{"compound": "gaseous phosphorus trichloride (PCl3)", "system": "P atom (bonded to 3 Cl), isolated molecule", "method": "CCSD(T) with a fixed core hole on r2SCAN+rVV10 geometries", "P 2p3/2 chemical shift referenced to the phosphorus atom bonded to 3 H in the free PH3 molecule [eV]": 2.72}